Computed values

MoCl4 adsorbed on Mo(110) with an O precoverage of 10.7 nm⁻², supercell area of 1.12 nm² by r2SCAN+rVV10//rev-vdW-DF2 (remark: the same calculation in rev-vdW-DF2 missed its lab check on clean surfaces; it may split as it lands; a ligand has nearly left the adsorbed molecule; an adsorbed state may be short-lived; the layer has a lower arrangement that the search missed) -> change in adsorption energy from the clean surface (positive if weaker) 2.92 eV
atomic O adsorbed on Ru(0001) precovered with 1.3 dmpd per nm², 1.59 nm² cell, dmpd: 2,4-dimethylpentadienyl by r2SCAN+rVV10//rev-vdW-DF2 (remark: the same calculation in rev-vdW-DF2 missed its lab check on clean surfaces; the clean surface's cell may differ in width) -> change in adsorption energy from the clean surface (positive if weaker) 0.05 eV